Calculated properties

alpha-Al2O3 (space group R-3c), interstitial Rh, charge +3, atom: O with 3 Al at 1.86 to 2.08 Å and 1 Rh at 1.95 Å, 1.9 Å from the defect / r2SCAN ΔSCF (remark: such values missed their lab check) / core-level O 1s binding-energy shift (relative to the perfect crystal): 1.36 eV / initial-state part of the O 1s shift (relative to the perfect crystal): 1.93 eV / final-state (screening) part of the O 1s shift (relative to the perfect crystal): -0.57 eV
4H-silicon carbide, pair made of interstitial O and interstitial O (O_{i}–O_{i}), 4H polytype, charge 0, on the C site with 4 Si at 1.88 to 1.90 Å, atom: O with 1 C at 1.42 Å and 2 Si at 1.69 to 1.90 Å, part of the defect / PBEsol ΔSCF on r2SCAN geometries (remark: such values missed their lab check) / core-level O 1s binding-energy shift (relative to O on C's site at charge +2): -1.02 eV
non-crystalline InGaZnO4, O atom (of a hydroxyl; neighbours Zn at 1.93 Å (which has 4 O), In at 2.25 Å (5 O), In at 2.33 Å (4 O); H at 0.973 Å; 0.97 Å from the defect) at interstitial H (charge -1; as a hydroxyl; nearest metals Zn at 2.4 Å, Ga at 2.6 Å, In at 2.6 Å, In at 2.9 Å and Zn at 3.2 Å) / LAK ΔSCF on r2SCAN geometries (remark: a learned potential made the glass; it may ionize in a larger cell; metals trap two of the electrons, and in HSE06 such forms are almost never as stable as charge +1; includes a lasting rearrangement of the glass; without the cell's charged background, about 0.2 eV higher per unit of positive charge) / core-level O 1s binding-energy shift (relative to its element's mean in the defect-free film): 1.24 eV
a-In–Ga–Zn–O with cation ratio In:Ga:Zn = 2:2:1, O atom (of a hydroxyl; neighbours In at 2.16 Å (which has 5 O), In at 2.24 Å (6 O), In at 2.30 Å (6 O); H at 1.020 Å; 1.02 Å from the defect) at interstitial H (charge +1; as a hydroxyl; nearest metals In at 2.3 Å, In at 2.6 Å, In at 2.7 Å, In at 2.7 Å and Ga at 3.0 Å) / r2SCAN ΔSCF (remark: a learned potential made the glass; includes a lasting rearrangement of the glass; without the cell's charged background, about 0.2 eV higher per unit of positive charge) / core-level O 1s binding-energy shift (relative to its element's mean in the defect-free film): 1.26 eV
amorphous Ga-Zn oxide (Ga:Zn = 2:1), O atom (neighbours Ga at 1.86 Å (which has 4 O), Ga at 1.95 Å (5 O), Ga at 1.99 Å (3 O); 2.07 Å from the defect) at an O vacancy holding two H (charge 0; as two H on metals; the missing O was bonded to 3 Ga; nearest metals Ga at 1.6 Å, Ga at 2.2 Å, Ga at 3.1 Å, Zn at 3.2 Å and Ga at 3.3 Å) / r2SCAN ΔSCF (remark: not checked against measurements; a learned potential made the glass) / core-level O 1s binding-energy shift (relative to its element's mean in the defect-free film): 0.47 eV
amorphous SiO2 with a monoclinic HfO2(001) overlayer, O atom (bonded to 1 Si at 1.59 Å and 1 Hf at 1.99 Å with an angle of 130°; bonded to the added Hf; 1.9 Å into the amorphous SiO2 from the interface) at interstitial Hf (charge +4; 1.4 Å into the amorphous SiO2 from the interface) in a stack / HSE06 ΔSCF (remark: atoms' shifts narrowly missed their lab check; one small model of the interface; includes a wider rearrangement of the stack; atoms move off their sites; includes this model's interface dipole) / core-level O 1s binding-energy shift (relative to the mean line inside the monoclinic HfO2 without the defect): 1.97 eV
amorphous InGa3Zn2O8 capped with amorphous HfO2, O atom (bonded to 1 Ga at 1.89 Å, 1 Zn at 1.99 Å and 1 Hf at 2.10 Å; 0.7 Å into the amorphous InGa3Zn2O8 from the interface) in a stack / r2SCAN ΔSCF on HSE06 geometries (remark: atoms' shifts narrowly missed their lab check; one small model of the interface) / core-level O 1s binding-energy shift (relative to the mean line inside the amorphous InGa3Zn2O8): -0.49 eV
a-In–Ga–Zn–O with cation ratio In:Ga:Zn = 10:1:1, O atom (of a hydroxyl; neighbours In at 2.24 Å (which has 6 O), In at 2.28 Å (6 O), In at 2.36 Å (6 O); H at 0.974 Å; 0.97 Å from the defect) at interstitial H (charge +1; as a hydroxyl; nearest metals In at 2.5 Å, In at 2.6 Å, In at 2.7 Å, In at 2.9 Å and In at 3.1 Å) / LAK ΔSCF on r2SCAN geometries (remark: a learned potential made the glass; includes a lasting rearrangement of the glass; without the cell's charged background, about 0.2 eV higher per unit of positive charge) / core-level O 1s binding-energy shift (relative to its element's mean in the defect-free film): 2.12 eV
sinoite (disilicon dinitride oxide), N-on-O antisite (NO), charge -1, atom: O with 2 Si at 1.63 Å, 3.4 Å from the defect / PBEsol ΔSCF on r2SCAN geometries (remark: such values missed their lab check) / core-level O 1s binding-energy shift (relative to the perfect crystal): -0.66 eV
hydroxylated (-111) surface of monoclinic ZrO2 with 4.5 bridging OH groups per nm², O atom (in C2F3O2; bonded to C; accepting 2 H bonds from O) of reacted CF3COOH (split into C2F3O2 (on Zr) and H (on O)), adsorbed at an areal density of 0.75/nm² / HSE06 ΔSCF on r2SCAN+rVV10 geometries (remark: not checked against measurements; other products may be lower) / core-level O 1s binding-energy shift (relative to O bonded to C in gaseous CF3COOH): -2.40 eV
baddeleyite-type hafnia, pair made of interstitial H and an Al substitutional on Hf (H_{i}–Al_{Hf}), charge 0, atom: O with 1 H at 0.98 Å, 1 Al at 2.18 Å and 2 Hf at 2.26 to 2.28 Å, 1.0 Å from the defect / PBEsol ΔSCF on r2SCAN geometries (remark: such values missed their lab check) / core-level O 1s binding-energy shift (relative to the same site in the perfect crystal): 1.76 eV / core-level O 1s binding-energy shift (relative to the mean over O's sites in the perfect crystal): 1.52 eV
amorphous In-Ga oxide (In:Ga = 1:1), O atom (neighbours Ga at 1.93 Å (which has 5 O), In at 2.18 Å (6 O), In at 2.19 Å (7 O), In at 2.36 Å (6 O); 2.48 Å from the defect) at interstitial H (charge -1; as H on metal; nearest metals Ga at 1.7 Å, In at 2.0 Å, Ga at 2.7 Å, In at 3.3 Å and In at 3.3 Å) / r2SCAN ΔSCF (remark: not checked against measurements; a learned potential made the glass; usually not the lowest form at this charge; without the cell's charged background, about 0.2 eV higher per unit of positive charge) / core-level O 1s binding-energy shift (relative to its element's mean in the defect-free film): -0.78 eV
amorphous In3GaZn2O8 capped with amorphous HfO2, O atom (bonded to 1 H at 0.99 Å, 1 Ga at 2.08 Å, 1 In at 2.27 Å and 1 Hf at 2.33 Å; bonded to the added H; 2.0 Å into the amorphous In3GaZn2O8 from the interface) at N on O's site with added H (charge +3; spin moment 1 μB; 1.8 Å into the amorphous In3GaZn2O8 from the interface) in a stack / PBEsol ΔSCF on HSE06 geometries (remark: atoms' shifts narrowly missed their lab check; one small model of the interface; the mean of any spin-split line; includes a wider rearrangement of the stack; atoms move off their sites; a lower structure may be missing) / core-level O 1s binding-energy shift (relative to the mean line inside the amorphous In3GaZn2O8 without the defect): 1.83 eV
amorphous InGaZnO4 capped with amorphous Al2O3, O atom (bonded to 1 Al at 1.72 Å, 1 Zn at 1.87 Å and 1 In at 2.08 Å; 3.1 Å from the defect's centre; 2.0 Å into the amorphous InGaZnO4 from the interface) at an O vacancy with added 2 F (charge 0; 0.5 Å into the amorphous Al2O3 from the interface) in a stack / HSE06 ΔSCF (remark: atoms' shifts narrowly missed their lab check; one small model of the interface; includes a wider rearrangement of the stack; atoms move off their sites) / core-level O 1s binding-energy shift (relative to the mean line inside the amorphous InGaZnO4 without the defect): 0.53 eV
SiO2 on 4H-SiC(1-100), O atom (bonded to 2 Si at 1.63 to 1.64 Å with an angle of 125°; 3.0 Å from the defect's centre; 2.8 Å into the amorphous SiO2 from the interface) at a Si dangling bond (backed by three C) with added F (charge 0; 0.3 Å into the amorphous SiO2 from the interface) in a stack / HSE06 ΔSCF (remark: atoms' shifts narrowly missed their lab check; one small model of the interface) / core-level O 1s binding-energy shift (relative to the same atom without the defect): -0.09 eV
Ge(001)–GeO2 interface model 2, O atom (bonded to 2 Ge at 1.76 Å with an angle of 143°; 1.7 Å into the Ge from the interface) in a stack / r2SCAN ΔSCF on HSE06 geometries (remark: atoms' shifts narrowly missed their lab check; one small model of the interface; includes this model's interface dipole) / core-level O 1s binding-energy shift (relative to the mean line inside the amorphous GeO2): -1.15 eV